DFT results

1. fragmentation of surface-bound MoO(NH)Cl3 into surface-bound MoOCl3 and NH on the (001) face of beta-Mo2N terminated by molybdenum and nitrogen: harmonic transition-state theory on RPBE//rev-vdW-DF2 base-10 logarithm of the forward reaction rate constant in s⁻¹ at 200 °C 2.3, base-10 logarithm of the forward reaction rate constant in s⁻¹ at 300 °C 4.2, base-10 logarithm of the forward reaction rate constant in s⁻¹ at 400 °C 5.6, log10 of the backward rate constant in site⁻¹ s⁻¹ at 300 °C and unit coverages 0.7